According to HSE06 + SOC, Zn0.8125Cd0.1875S0.0625Se0.9375/ZnSe on GaAs(001) has a CBO (second layer − the first layer) of 0.194 eV, a VBO (first layer − the second layer) of 0.0133 eV, a calculated energy gap of the first layer of 2.11 eV and a calculated energy gap of the second layer of 2.32 eV.